[HSE06+D3(BJ)] HfPt2Se4TeS [P1, No. 1]: calculated band gap = 0.84 eV